SnGe4Se4Te in R3m, -0.75% biaxial strain in the (0001) plane; HSE06; average volume per atom 25 Å^3/atom